Task: estimate the PBE0-D3(BJ)/SMD//B3LYP-D4 with no outer waters and a literature proton hydration energy result for the aqueous equilibrium [Ni(C2H5O7P2)(H2O)4]⁻ ⇌ [Ni(C2H4O7P2)(H2O)4]²⁻ + H⁺ (ligand, in any protonation state: 1-hydroxyethane-1,1-diphosphonate) (remark: the same calculation in ωB97M-V/SMD missed its lab check; the method's mean absolute error on like measurements is 4.1 log units).
Answer: pKa at 25 °C 11.1

Q: What does ωB97M-V/SMD//B3LYP-D4 with 12 explicit outer waters give for the dissociation of protonated C6H13NO4 in water (C6H14NO4⁺ ⇌ C6H13NO4 + H⁺) (ligand, in any protonation state: bicinate) (remark: the method's mean absolute error on like measurements is 1.1 log units)?
A: The pKa at 25 °C is -0.4 and the standard Gibbs energy of reaction at 25 °C is -2.3 kJ/mol.

Q: What does PBE0-D3(BJ)/SMD//B3LYP-D4 with no outer waters and a literature proton hydration energy give for the aqueous equilibrium [CoF5(H2O)]²⁻ ⇌ [CoF5(OH)]³⁻ + H⁺ (remark: the same calculation in ωB97M-V/SMD missed its lab check; the method's mean absolute error on like measurements is 4.1 log units; a species may have a lower form)?
A: The pKa at 25 °C is 9.6.

Task: estimate the ωB97M-V/SMD//B3LYP-D4 with 12 explicit outer waters plus a DLPNO-CCSD(T) correction found without them result for the aqueous acid–base equilibrium [Ta(H3SiO4)(OH)4(H2O)] ⇌ H⁺ + [TaO(H3SiO4)(OH)3(H2O)]⁻ (ligand, in any protonation state: silicate) (remark: the same calculation in ωB97M-V/SMD missed its lab check; the method's mean absolute error on like measurements is 1.9 log units).
Answer: pKa at 25 °C 4.1

Q: What does r²SCAN-D4/SMD//B3LYP-D4 with no outer waters and a literature proton hydration energy give for the ionization equilibrium [Ce(C3H2O4)(H2O)8]⁺ ⇌ H⁺ + [Ce(C3H2O4)(OH)(H2O)6] + H2O in aqueous media (ligand, in any protonation state: malonate) (remark: the same calculation in ωB97M-V/SMD missed its lab check; the method's mean absolute error on like measurements is 4.0 log units; Ce's f orbital was held fixed, which can move it by several kJ/mol)?
A: The pKa at 25 °C is 10.5.

Q: What does LC-ωPBE-D3(BJ)/SMD//B3LYP-D4 with no outer waters and a literature proton hydration energy give for the dissociation of aqueous [TiF3(OH)(H2O)2] into [TiF3(OH)2]⁻, H⁺ and H2O (remark: the same calculation in ωB97M-V/SMD missed its lab check; the method's mean absolute error on like measurements is 4.1 log units)?
A: The pKa at 25 °C is 4.9.

Q: What does r²SCAN-D4/SMD//B3LYP-D4 with no outer waters and a literature proton hydration energy give for the aqueous equilibrium [In(NH3)3(H2O)3]³⁺ ⇌ [In(NH3)3(OH)(H2O)2]²⁺ + H⁺ (remark: the same calculation in ωB97M-V/SMD missed its lab check; the method's mean absolute error on like measurements is 4.0 log units)?
A: The pKa at 25 °C is 2.4.

Task: estimate the PBE0-D3(BJ)/SMD//B3LYP-D4 with 12 explicit outer waters result for the aqueous equilibrium [BF(OH)2(H2O)] ⇌ [BF(OH)3]⁻ + H⁺ (remark: the same calculation in ωB97M-V/SMD missed its lab check; the method's mean absolute error on like measurements is 2.2 log units).
Answer: pKa at 25 °C 3.9

Q: What does PBE0-D3(BJ)/SMD//B3LYP-D4 with no outer waters and a literature proton hydration energy give for the ionization equilibrium [In(C6H6O7)(H2O)4]⁺ ⇌ H⁺ + [In(C6H5O7)(H2O)3] + H2O in aqueous media (ligand, in any protonation state: citrate) (remark: the same calculation in ωB97M-V/SMD missed its lab check; the method's mean absolute error on like measurements is 4.1 log units)?
A: The pKa at 25 °C is -3.0.

Task: estimate the r²SCAN-D4/SMD//B3LYP-D4 with no outer waters and a literature proton hydration energy result for the dissociation of [TaOCl(OH)3(H2O)]⁻ into [TaOCl(OH)4]²⁻ and H⁺ in water (remark: the same calculation in ωB97M-V/SMD missed its lab check; the method's mean absolute error on like measurements is 4.0 log units).
Answer: pKa at 25 °C 8.1

Task: estimate the ωB97M-V/SMD//B3LYP-D4 with 12 explicit outer waters plus a DLPNO-CCSD(T) correction found without them result for the dissociation of [BF3(OH)]⁻ into [BOF3]²⁻ and H⁺ in water (remark: the same calculation in ωB97M-V/SMD missed its lab check; the method's mean absolute error on like measurements is 1.9 log units).
Answer: pKa at 25 °C 18.0

Task: estimate the ωB97M-V/C-PCM//B3LYP-D4 with no outer waters and a literature proton hydration energy result for the dissociation of H2S2O3 into H⁺ and HS2O3⁻ in aqueous solution (ligand, in any protonation state: thiosulfate) (remark: the same calculation in ωB97M-V/SMD missed its lab check).
Answer: pKa at 25 °C -10.3

Task: estimate the PBE0-D3(BJ)/SMD//B3LYP-D4 with no outer waters and a literature proton hydration energy result for the aqueous-phase conversion of [Au(H2O)2]⁺ to [Au(OH)(H2O)] with release of H⁺ (remark: the same calculation in ωB97M-V/SMD missed its lab check; the method's mean absolute error on like measurements is 4.1 log units).
Answer: pKa at 25 °C 2.6

Task: estimate the ωB97M-V/C-PCM//B3LYP-D4 with no outer waters and a literature proton hydration energy result for the dissociation of [Ir(OH)5(H2O)]⁻ into [Ir(OH)6]²⁻ and H⁺ in water (remark: the same calculation in ωB97M-V/SMD missed its lab check).
Answer: pKa at 25 °C 12.6

Task: estimate the ωB97M-V/SMD//B3LYP-D4 with 12 explicit outer waters plus a DLPNO-CCSD(T) correction found without them result for the dissociation of H4P2O7 into H⁺ and H3P2O7⁻ in aqueous solution (ligand, in any protonation state: pyrophosphate) (remark: the method's mean absolute error on like measurements is 1.0 log units; a species often fell apart among outer waters).
Answer: pKa at 25 °C -2.0

Q: What does r²SCAN-D4/SMD//B3LYP-D4 with no outer waters and a literature proton hydration energy give for the aqueous equilibrium [Cr(HO2)2(H2O)4]⁺ ⇌ [Cr(HO2)2(OH)(H2O)3] + H⁺ (ligand, in any protonation state: peroxide) (remark: the same calculation in ωB97M-V/SMD missed its lab check; the method's mean absolute error on like measurements is 4.0 log units)?
A: The pKa at 25 °C is 4.4.